r2SCAN molecular dynamics gives the recoil ejection of SiCl from the surface of HCl/Si(100) at a coverage of 3.4 HCl per nm² (starting from the clean p(2×2) buckled-dimer surface) (kick along the outward normal to the group SiCl as a whole, which has 3 Si-Si bonds to the surface and whose Si lies 1.95 Å below the highest atom, 1.18 nm² cell at 0 K, one trajectory after a recoil of 10.13 eV) a perpendicular kinetic energy E⊥ of SiCl at 9.46 fs of 9.13 eV, a perpendicular kinetic energy E⊥ of SiCl at 19.58 fs of 6.96 eV, a perpendicular kinetic energy E⊥ of SiCl at 32.64 fs of 4.42 eV, a perpendicular kinetic energy E⊥ of SiCl at 47.73 fs of 3.01 eV, a perpendicular kinetic energy E⊥ of SiCl at 65.33 fs of 2.18 eV and a perpendicular kinetic energy E⊥ of SiCl at 85.13 fs of 1.47 eV.